Computed values

Crystal	Symmetry	Method	Modulus of rigidity [GPa]	Modulus of elasticity in tension [GPa]
Ba2Sc8Mg7Zr16C19	P-3m1	r2SCAN	56	136